Relaxed structures from a DFT study of AlCl3 adsorbed on Al-terminated γ-TiAl(110) precovered with 8.8 Cl per nm²

They can include metastable forms and reference structures, such as a clean host or a free molecule. Learned potentials proposed many of the starting structures, and made any amorphous part.

A slab (Al49Cl15Ti36), relaxed in rev-vdW-DF2 with the first 48 atoms held:
100
Lattice="12.1905 0 0 -4.0635 11.2331 0 0 0 30" pbc="T T F"
Al 0 1.404 6
Al 4.064 1.404 6
Al 8.127 1.404 6
Al 0 4.212 6
Al 4.064 4.212 6
Al 8.127 4.212 6
Al 0 7.021 6
Al 4.064 7.021 6
Al 8.127 7.021 6
Al 0 9.829 6
Al 4.064 9.829 6
Al 8.127 9.829 6
Ti 2.032 0 7.404
Ti 6.095 0 7.404
Ti 10.159 0 7.404
Ti 2.032 2.808 7.404
Ti 6.095 2.808 7.404
Ti 10.159 2.808 7.404
Ti -2.032 5.617 7.404
Ti 2.032 5.617 7.404
Ti 6.095 5.617 7.404
Ti -2.032 8.425 7.404
Ti 2.032 8.425 7.404
Ti 6.095 8.425 7.404
Al 0 1.404 8.808
Al 4.064 1.404 8.808
Al 8.127 1.404 8.808
Al 0 4.212 8.808
Al 4.064 4.212 8.808
Al 8.127 4.212 8.808
Al 0 7.021 8.808
Al 4.064 7.021 8.808
Al 8.127 7.021 8.808
Al 0 9.829 8.808
Al 4.064 9.829 8.808
Al 8.127 9.829 8.808
Ti 2.032 0 10.212
Ti 6.095 0 10.212
Ti 10.159 0 10.212
Ti 2.032 2.808 10.212
Ti 6.095 2.808 10.212
Ti 10.159 2.808 10.212
Ti -2.032 5.617 10.212
Ti 2.032 5.617 10.212
Ti 6.095 5.617 10.212
Ti -2.032 8.425 10.212
Ti 2.032 8.425 10.212
Ti 6.095 8.425 10.212
Al 4.027 1.387 11.647
Al 8.151 1.381 11.572
Al 0.019 1.454 11.608
Al 4.064 4.228 11.589
Al 8.134 4.181 11.634
Al 8.101 7.013 11.62
Al -0.027 9.796 11.645
Al 4.054 9.839 11.633
Al 8.138 9.795 11.597
Al -0.018 4.255 11.651
Al 0.002 7.018 11.664
Al 4.085 7.065 11.688
Ti 10.383 0.028 13.041
Ti 6.075 2.756 12.982
Ti 10.182 2.783 13.03
Ti 2.025 2.948 12.983
Ti 6.109 5.541 13.01
Ti 2.079 5.662 12.977
Ti 10.1 5.652 12.975
Ti -2.083 11.157 12.965
Ti -2.077 8.336 13.052
Ti 1.985 8.456 13.074
Ti 6.15 8.522 13.175
Ti 1.809 11.194 13.225
Al 8.034 1.341 14.113
Al 4.113 9.912 14.268
Al 4.119 4.207 14.363
Al 7.967 6.96 14.438
Al 8.247 9.828 14.445
Al 0.404 1.452 14.471
Al 3.308 1.454 14.679
Al 4.733 6.885 14.738
Al 7.454 4.192 14.85
Cl 10.024 4.258 14.945
Cl 2.392 6.976 15.053
Cl 5.557 1.557 15.197
Cl 1.276 9.72 15.16
Al -1.055 9.983 15.155
Cl 9.995 1.268 15.25
Al 1.412 3.976 15.392
Al -1.5 7.023 15.502
Al 6.053 8.979 15.866
Cl 0.082 5.585 16.599
Cl 0.35 2.312 16.673
Cl 3.327 4.199 16.714
Cl 8.745 6.641 16.703
Cl 4.23 10.14 16.679
Cl 3.069 0.496 16.8
Cl 7.403 3.582 16.931
Cl 5.348 7.095 17.025
Cl 7.742 9.944 16.961
Cl -0.969 8.605 17.081

A slab (Al49Cl15Ti36), relaxed in rev-vdW-DF2 with the first 48 atoms held:
100
Lattice="12.1905 0 0 -4.0635 11.2331 0 0 0 30" pbc="T T F"
Al 0 1.404 6
Al 4.064 1.404 6
Al 8.127 1.404 6
Al 0 4.212 6
Al 4.064 4.212 6
Al 8.127 4.212 6
Al 0 7.021 6
Al 4.064 7.021 6
Al 8.127 7.021 6
Al 0 9.829 6
Al 4.064 9.829 6
Al 8.127 9.829 6
Ti 2.032 0 7.404
Ti 6.095 0 7.404
Ti 10.159 0 7.404
Ti 2.032 2.808 7.404
Ti 6.095 2.808 7.404
Ti 10.159 2.808 7.404
Ti -2.032 5.617 7.404
Ti 2.032 5.617 7.404
Ti 6.095 5.617 7.404
Ti -2.032 8.425 7.404
Ti 2.032 8.425 7.404
Ti 6.095 8.425 7.404
Al 0 1.404 8.808
Al 4.064 1.404 8.808
Al 8.127 1.404 8.808
Al 0 4.212 8.808
Al 4.064 4.212 8.808
Al 8.127 4.212 8.808
Al 0 7.021 8.808
Al 4.064 7.021 8.808
Al 8.127 7.021 8.808
Al 0 9.829 8.808
Al 4.064 9.829 8.808
Al 8.127 9.829 8.808
Ti 2.032 0 10.212
Ti 6.095 0 10.212
Ti 10.159 0 10.212
Ti 2.032 2.808 10.212
Ti 6.095 2.808 10.212
Ti 10.159 2.808 10.212
Ti -2.032 5.617 10.212
Ti 2.032 5.617 10.212
Ti 6.095 5.617 10.212
Ti -2.032 8.425 10.212
Ti 2.032 8.425 10.212
Ti 6.095 8.425 10.212
Al 4.027 1.387 11.647
Al 8.151 1.382 11.572
Al 0.019 1.456 11.609
Al 4.064 4.229 11.588
Al 8.135 4.182 11.634
Al 8.101 7.013 11.62
Al -0.028 9.797 11.645
Al 4.055 9.838 11.632
Al 8.138 9.797 11.597
Al -0.018 4.256 11.652
Al 0.002 7.02 11.664
Al 4.086 7.065 11.688
Ti 10.382 0.031 13.042
Ti 6.074 2.757 12.98
Ti 10.181 2.785 13.032
Ti 2.027 2.95 12.982
Ti 6.11 5.541 13.011
Ti 2.081 5.664 12.978
Ti 10.101 5.655 12.976
Ti -2.081 8.338 13.05
Ti -2.082 11.159 12.966
Ti 1.984 8.459 13.072
Ti 6.152 8.524 13.174
Ti 1.809 11.195 13.224
Al 8.033 1.343 14.113
Al 4.115 9.914 14.267
Al 4.119 4.207 14.365
Al 7.965 6.962 14.438
Al 8.246 9.831 14.446
Al 0.404 1.456 14.471
Al 3.307 1.457 14.682
Al 4.735 6.886 14.739
Al 7.455 4.193 14.849
Cl 10.02 4.259 14.947
Cl 2.395 6.979 15.052
Cl 9.993 1.269 15.249
Cl 5.56 1.555 15.195
Cl 1.27 9.719 15.157
Al -1.058 9.995 15.157
Al 1.411 3.98 15.389
Al -1.504 7.027 15.501
Al 6.053 8.982 15.867
Cl 0.082 5.591 16.596
Cl 0.348 2.316 16.671
Cl 3.328 4.202 16.715
Cl 8.744 6.642 16.705
Cl 4.225 10.142 16.674
Cl 3.073 0.505 16.806
Cl 7.398 3.586 16.93
Cl 5.349 7.099 17.027
Cl 7.741 9.947 16.962
Cl -0.975 8.61 17.077

A slab (Al49Cl15Ti36), relaxed in rev-vdW-DF2 with the first 48 atoms held:
100
Lattice="12.1905 0 0 -4.0635 11.2331 0 0 0 30" pbc="T T F"
Al 0 1.404 6
Al 4.064 1.404 6
Al 8.127 1.404 6
Al 0 4.212 6
Al 4.064 4.212 6
Al 8.127 4.212 6
Al 0 7.021 6
Al 4.064 7.021 6
Al 8.127 7.021 6
Al 0 9.829 6
Al 4.064 9.829 6
Al 8.127 9.829 6
Ti 2.032 0 7.404
Ti 6.095 0 7.404
Ti 10.159 0 7.404
Ti 2.032 2.808 7.404
Ti 6.095 2.808 7.404
Ti 10.159 2.808 7.404
Ti -2.032 5.617 7.404
Ti 2.032 5.617 7.404
Ti 6.095 5.617 7.404
Ti -2.032 8.425 7.404
Ti 2.032 8.425 7.404
Ti 6.095 8.425 7.404
Al 0 1.404 8.808
Al 4.064 1.404 8.808
Al 8.127 1.404 8.808
Al 0 4.212 8.808
Al 4.064 4.212 8.808
Al 8.127 4.212 8.808
Al 0 7.021 8.808
Al 4.064 7.021 8.808
Al 8.127 7.021 8.808
Al 0 9.829 8.808
Al 4.064 9.829 8.808
Al 8.127 9.829 8.808
Ti 2.032 0 10.212
Ti 6.095 0 10.212
Ti 10.159 0 10.212
Ti 2.032 2.808 10.212
Ti 6.095 2.808 10.212
Ti 10.159 2.808 10.212
Ti -2.032 5.617 10.212
Ti 2.032 5.617 10.212
Ti 6.095 5.617 10.212
Ti -2.032 8.425 10.212
Ti 2.032 8.425 10.212
Ti 6.095 8.425 10.212
Al 4.05 1.365 11.607
Al 8.169 1.42 11.612
Al -0.056 1.456 11.615
Al 4.046 4.152 11.594
Al 8.13 4.226 11.614
Al 4.06 6.982 11.588
Al 8.122 6.994 11.633
Al 4.082 9.829 11.563
Al 8.121 9.789 11.606
Al -0.005 4.251 11.67
Al 0.055 7.043 11.718
Al 0.002 9.851 11.761
Ti 6.02 8.389 12.901
Ti 6.085 11.196 12.942
Ti 6.21 2.727 13.011
Ti -2.016 5.641 13.045
Ti 2.128 5.583 13.028
Ti -2.058 8.37 13.041
Ti 2.222 11.231 13.016
Ti 1.752 0.043 13.058
Ti 1.867 2.776 13.088
Ti 10.133 2.889 13.084
Ti 5.947 5.492 13.112
Ti 2.192 8.463 13.077
Al 3.999 1.178 14.176
Al 4.069 3.942 14.263
Al 8.108 4.287 14.323
Al 7.777 6.96 14.347
Al 4.291 9.819 14.433
Al 4.121 7.055 14.46
Al 8.752 1.327 14.713
Al 11.621 1.306 14.672
Al 7.455 9.731 14.849
Al 0.872 7.18 14.918
Cl -2.246 9.823 14.976
Cl 6.532 1.52 15.114
Cl -1.42 6.854 15.074
Cl 1.33 4.98 15.321
Cl 1.543 1.788 15.364
Al 1.691 9.68 15.499
Al 10.396 3.531 15.716
Al 5.787 5.232 15.834
Cl 4.24 0.034 16.32
Cl 7.851 7.89 16.435
Cl 4.219 3.652 16.605
Cl 7.451 11.103 16.685
Cl 4.54 6.881 16.82
Cl 3.574 10.076 16.773
Cl 9.121 1.914 16.927
Cl 7.443 4.666 17.12
Cl 0.933 8.029 17.055
Cl -1.104 4.543 17.47

A slab (Al49Cl15Ti36), relaxed in rev-vdW-DF2 with the first 48 atoms held:
100
Lattice="12.1905 0 0 -4.0635 11.2331 0 0 0 30" pbc="T T F"
Al 0 1.404 6
Al 4.064 1.404 6
Al 8.127 1.404 6
Al 0 4.212 6
Al 4.064 4.212 6
Al 8.127 4.212 6
Al 0 7.021 6
Al 4.064 7.021 6
Al 8.127 7.021 6
Al 0 9.829 6
Al 4.064 9.829 6
Al 8.127 9.829 6
Ti 2.032 0 7.404
Ti 6.095 0 7.404
Ti 10.159 0 7.404
Ti 2.032 2.808 7.404
Ti 6.095 2.808 7.404
Ti 10.159 2.808 7.404
Ti -2.032 5.617 7.404
Ti 2.032 5.617 7.404
Ti 6.095 5.617 7.404
Ti -2.032 8.425 7.404
Ti 2.032 8.425 7.404
Ti 6.095 8.425 7.404
Al 0 1.404 8.808
Al 4.064 1.404 8.808
Al 8.127 1.404 8.808
Al 0 4.212 8.808
Al 4.064 4.212 8.808
Al 8.127 4.212 8.808
Al 0 7.021 8.808
Al 4.064 7.021 8.808
Al 8.127 7.021 8.808
Al 0 9.829 8.808
Al 4.064 9.829 8.808
Al 8.127 9.829 8.808
Ti 2.032 0 10.212
Ti 6.095 0 10.212
Ti 10.159 0 10.212
Ti 2.032 2.808 10.212
Ti 6.095 2.808 10.212
Ti 10.159 2.808 10.212
Ti -2.032 5.617 10.212
Ti 2.032 5.617 10.212
Ti 6.095 5.617 10.212
Ti -2.032 8.425 10.212
Ti 2.032 8.425 10.212
Ti 6.095 8.425 10.212
Al 4.046 9.824 11.542
Al 8.144 1.451 11.61
Al -0.016 4.208 11.647
Al 4.043 4.184 11.574
Al 0 7.037 11.648
Al 4.042 7.024 11.562
Al -0.002 1.373 11.667
Al 4.063 1.393 11.683
Al 8.183 4.269 11.677
Al 8.168 7.029 11.665
Al -0.009 9.84 11.669
Al 8.154 9.81 11.675
Ti 6.127 2.922 12.936
Ti 5.97 5.67 12.904
Ti 2.089 8.411 12.932
Ti 2.101 11.225 12.931
Ti 5.998 11.155 12.919
Ti 1.937 2.797 13.029
Ti 10.153 2.769 12.996
Ti 2.066 5.602 12.989
Ti -1.918 5.662 13.081
Ti 5.878 8.471 13.091
Ti 2.022 0.003 13.229
Ti -1.871 8.459 13.26
Al 4.049 4.247 14.325
Al 7.898 7.125 14.287
Al 4.02 6.993 14.436
Al 8.024 9.79 14.356
Al 3.88 9.915 14.371
Al 7.728 1.534 14.465
Al 4.971 1.456 14.746
Al 0.496 4.182 14.706
Al 0.258 1.377 14.865
Cl 10.064 1.169 14.986
Cl 10.296 4.149 15.017
Al 1.013 9.98 15.038
Cl 2.721 1.692 15.126
Al 1.01 6.875 15.086
Cl -1.371 7.007 15.196
Al 6.62 4.012 15.326
Cl -1.322 9.929 15.261
Al 5.808 8.727 15.787
Cl 7.759 5.855 16.271
Cl 7.774 2.533 16.686
Cl 4.662 3.951 16.651
Cl 4.322 10.269 16.713
Cl 5.133 0.425 16.814
Cl 0.893 5.124 16.772
Cl 4.615 7.115 16.844
Cl 1.236 8.412 16.787
Cl 7.651 9.405 16.866
Cl 0.185 1.645 17.038

A slab (Al49Cl15Ti36), relaxed in rev-vdW-DF2 with the first 48 atoms held:
100
Lattice="12.1905 0 0 -4.0635 11.2331 0 0 0 30" pbc="T T F"
Al 0 1.404 6
Al 4.064 1.404 6
Al 8.127 1.404 6
Al 0 4.212 6
Al 4.064 4.212 6
Al 8.127 4.212 6
Al 0 7.021 6
Al 4.064 7.021 6
Al 8.127 7.021 6
Al 0 9.829 6
Al 4.064 9.829 6
Al 8.127 9.829 6
Ti 2.032 0 7.404
Ti 6.095 0 7.404
Ti 10.159 0 7.404
Ti 2.032 2.808 7.404
Ti 6.095 2.808 7.404
Ti 10.159 2.808 7.404
Ti -2.032 5.617 7.404
Ti 2.032 5.617 7.404
Ti 6.095 5.617 7.404
Ti -2.032 8.425 7.404
Ti 2.032 8.425 7.404
Ti 6.095 8.425 7.404
Al 0 1.404 8.808
Al 4.064 1.404 8.808
Al 8.127 1.404 8.808
Al 0 4.212 8.808
Al 4.064 4.212 8.808
Al 8.127 4.212 8.808
Al 0 7.021 8.808
Al 4.064 7.021 8.808
Al 8.127 7.021 8.808
Al 0 9.829 8.808
Al 4.064 9.829 8.808
Al 8.127 9.829 8.808
Ti 2.032 0 10.212
Ti 6.095 0 10.212
Ti 10.159 0 10.212
Ti 2.032 2.808 10.212
Ti 6.095 2.808 10.212
Ti 10.159 2.808 10.212
Ti -2.032 5.617 10.212
Ti 2.032 5.617 10.212
Ti 6.095 5.617 10.212
Ti -2.032 8.425 10.212
Ti 2.032 8.425 10.212
Ti 6.095 8.425 10.212
Al 8.127 1.425 11.555
Al 4.063 4.176 11.64
Al 8.098 4.229 11.572
Al 4.094 7.004 11.582
Al 8.125 7.06 11.633
Al 4.068 9.799 11.558
Al -0.002 1.43 11.715
Al 4.043 1.392 11.688
Al -0.028 4.244 11.711
Al 0.024 6.992 11.711
Al 0 9.805 11.71
Al 8.15 9.844 11.689
Ti 6.103 2.8 12.948
Ti 2.152 11.229 12.903
Ti 5.979 11.222 12.902
Ti 10.058 2.878 13.015
Ti 2.207 5.63 13.027
Ti 6.097 5.611 13.006
Ti 9.966 5.612 13.028
Ti 2.127 8.355 13.024
Ti 6.103 8.429 12.96
Ti 2.038 0.016 13.097
Ti 2.002 2.856 13.056
Ti -2.002 8.383 13.051
Al 8.082 1.381 14.402
Al 7.986 4.187 14.449
Al 4.117 9.836 14.403
Al 4.217 7.022 14.463
Al 4.773 1.385 14.716
Al 7.433 9.85 14.74
Al 11.064 1.331 14.871
Al 4.925 4.217 14.911
Al 7.31 7.016 14.874
Al 1.142 9.916 14.897
Cl 1.405 4.432 15.006
Cl -1.474 6.82 15.011
Cl 2.391 1.509 15.095
Cl -2.351 9.774 15.057
Al -1.186 4.01 15.156
Al 1.234 7.235 15.19
Cl 7.874 2.621 16.384
Cl 4.336 8.56 16.38
Cl 11.479 0.087 16.707
Cl 0.761 11.195 16.729
Cl 4.361 4.184 16.975
Cl 7.694 6.423 17.014
Cl -1.178 4.207 17.265
Cl 1.175 7.008 17.288
Cl -2.134 8.784 18.248
Al 8.347 7.74 18.95
Cl 6.631 8.937 19.232
Cl 8.684 6.136 20.26

A slab (Al48Cl12Ti36), relaxed in rev-vdW-DF2 with the first 48 atoms held:
96
Lattice="12.1905 0 0 -4.0635 11.2331 0 0 0 30" pbc="T T F"
Al 0 1.404 6
Al 4.064 1.404 6
Al 8.127 1.404 6
Al 0 4.212 6
Al 4.064 4.212 6
Al 8.127 4.212 6
Al 0 7.021 6
Al 4.064 7.021 6
Al 8.127 7.021 6
Al 0 9.829 6
Al 4.064 9.829 6
Al 8.127 9.829 6
Ti 2.032 0 7.404
Ti 6.095 0 7.404
Ti 10.159 0 7.404
Ti 2.032 2.808 7.404
Ti 6.095 2.808 7.404
Ti 10.159 2.808 7.404
Ti -2.032 5.617 7.404
Ti 2.032 5.617 7.404
Ti 6.095 5.617 7.404
Ti -2.032 8.425 7.404
Ti 2.032 8.425 7.404
Ti 6.095 8.425 7.404
Al 0 1.404 8.808
Al 4.064 1.404 8.808
Al 8.127 1.404 8.808
Al 0 4.212 8.808
Al 4.064 4.212 8.808
Al 8.127 4.212 8.808
Al 0 7.021 8.808
Al 4.064 7.021 8.808
Al 8.127 7.021 8.808
Al 0 9.829 8.808
Al 4.064 9.829 8.808
Al 8.127 9.829 8.808
Ti 2.032 0 10.212
Ti 6.095 0 10.212
Ti 10.159 0 10.212
Ti 2.032 2.808 10.212
Ti 6.095 2.808 10.212
Ti 10.159 2.808 10.212
Ti -2.032 5.617 10.212
Ti 2.032 5.617 10.212
Ti 6.095 5.617 10.212
Ti -2.032 8.425 10.212
Ti 2.032 8.425 10.212
Ti 6.095 8.425 10.212
Al 8.114 1.372 11.609
Al 0.037 1.459 11.571
Al 4.063 4.205 11.62
Al 8.132 4.191 11.631
Al -0.015 4.264 11.64
Al 8.119 6.983 11.61
Al 8.152 9.797 11.572
Al 4.031 1.401 11.666
Al 0 7.03 11.676
Al 4.073 7.031 11.67
Al -0.017 9.797 11.673
Al 4.043 9.854 11.699
Ti 10.364 0.051 12.914
Ti 6.162 2.756 13.015
Ti 10.178 2.82 12.965
Ti 1.979 2.916 13.007
Ti 2.041 5.637 12.992
Ti 10.107 5.631 13.019
Ti -2.108 8.332 13.047
Ti 6.175 8.431 12.995
Ti -2.087 11.173 12.957
Ti 6.122 5.524 13.073
Ti 2.043 8.441 13.075
Ti 1.891 11.228 13.12
Al 8.366 1.341 14.299
Al 8.105 9.823 14.327
Al 0.058 1.397 14.424
Al 4.076 4.202 14.393
Al 4.546 7.025 14.51
Al 7.959 6.983 14.469
Al 4.58 9.849 14.486
Al 3.264 1.461 14.724
Al 7.534 4.166 14.901
Cl 10.018 4.136 14.983
Cl 5.606 1.545 15.099
Cl 2.276 6.93 15.08
Cl 1.464 9.784 15.094
Al -0.97 9.98 15.081
Al 1.328 3.873 15.432
Al -1.512 6.957 15.515
Cl 4.302 11.218 16.336
Cl 0.138 2.202 16.639
Cl 0.011 5.505 16.667
Cl 8.697 6.794 16.75
Cl 3.099 0.503 16.807
Cl 3.236 4.172 16.751
Cl 7.366 3.664 17.001
Cl -0.825 8.594 16.973
